With r2SCAN+rVV10//rev-vdW-DF2, we obtain for adsorbed C2H2 on Ru(0001) with preadsorbed O at 3.9 atoms/nm² (1.02 nm² cell) (remark: the same calculation in rev-vdW-DF2 missed its lab check on clean surfaces) an adsorption energy (negative if bound) of -2.88 eV and a change in adsorption energy from the clean surface (positive if weaker) of 0.61 eV.